{"formula": "CaLa2Cd3", "sg": "P4/mmm", "xc": "r²SCAN", "density of states within about 0.2 eV of the Fermi level [states/eV per atom]": 0.901}
{"formula": "Co-Au-Sn compound CoAuSn4", "sg": "P4/mmm, #123", "xc": "HSE", "density of states within about 0.2 eV of the Fermi level [states/eV per atom]": 0.383}
{"formula": "GeSi8C", "sg": "R3m, #160", "case": "biaxially strained by +0.5% in the (10-10) plane", "xc": "LDA", "density of states within about 0.2 eV of the Fermi level [states/eV per atom]": 0.075}
{"formula": "Zr-Ti-Ag compound ZrTi3Ag4", "sg": "P4mm, #99", "xc": "GGA-PBEsol", "density of states within about 0.2 eV of the Fermi level [states/eV per atom]": 0.594, "shear modulus (Hill average) [GPa]": 53.62, "Young's modulus (Hill average) [GPa]": 141.3, "elastic constant C11 [GPa]": 219.1, "elastic constant C12 [GPa]": 57.29, "elastic constant C13 [GPa]": 111.6}
{"formula": "ScSe (scandium monoselenide)", "sg": "F-43m, #216", "xc": "rSCAN", "density of states within about 0.2 eV of the Fermi level [states/eV per atom]": 0.609, "mean Fermi velocity [10⁵ m/s]": 4.458, "energy relative to the P63/mmc structure [meV/atom]": 357.6}
{"formula": "W2RhCo", "sg": "I4/mmm", "xc": "HSE", "density of states within about 0.2 eV of the Fermi level [states/eV per atom]": 0.345, "mean Fermi velocity [10⁵ m/s]": 8.604}
{"formula": "copper tin telluride Cu2SnTe3", "sg": "Imm2, #44", "case": "biaxially strained by +0.8% in the (001) plane", "xc": "GGA-PBEsol", "density of states within about 0.2 eV of the Fermi level [states/eV per atom]": 0.151, "energy relative to the unstrained cell [meV/atom]": 0.668, "mean in-plane stress, positive in tension [GPa]": 0.473}
{"formula": "HfTiCN", "sg": "R3m", "xc": "GGA-PBEsol", "density of states within about 0.2 eV of the Fermi level [states/eV per atom]": 0.298, "mean Fermi velocity [10⁵ m/s]": 6.709, "Drude plasma energy (mean over directions) [eV]": 6.190, "Drude plasma energy (in the basal plane) [eV]": 6.141, "Drude plasma energy (along c) [eV]": 6.286, "resistivity times mean free path, ρλ (mean over directions) [10⁻¹⁶ Ω m²]": 9.433}